formula; symmetry; system; theory; remark; result
PtCoO2 delafossite; -; substitutional Sn impurity at the Co site, 1-in-7 replacement; HISS; doubtful: the average over energy may be far from the value at the Fermi level itself, and can even change the other way; density of states within about 0.4 eV of the Fermi energy 0.123 states/eV per atom
orthorhombic ordered Ta0.25Nb0.75S2; Immm; -; HSE06; -; V/N 20.1 Å³/atom
FeOCl-type ZrNCl; -; freestanding sheet, 3 monolayers; LDA; -; ionization potential (IP) 6.74 eV
Ca2Au2AsSb; P3m1; -; HSE06; -; density of states within about 0.4 eV of the Fermi energy 0.042 states/eV per atom
Cd3ZnSe3Te; Cm; (010) surface, 6.4 Å film; HISS; -; calculated minimum direct band gap 2.943 eV
hexagonal ordered Hf0.5Zr0.5N; P-6m2; neutral Zr vacancy, 48-atom supercell; AM05; -; density of states within about 0.4 eV of the Fermi energy 0.259 states/eV per atom
cubic Ti3Se (titanium selenide); Pm-3n; -; r²SCAN; -; "density 5.882 g/cc; average nearest-neighbour interatomic distance 2.578 Å; lattice parameter a 5.009 Å; mean separation ⟨d⟩ between selenium and its 12 closest neighbors 2.800 Å"
orthorhombic ordered MnAl0.5Ga2.5; C222; -; HISS; -; total magnetic moment per atom 1.01 μB per atom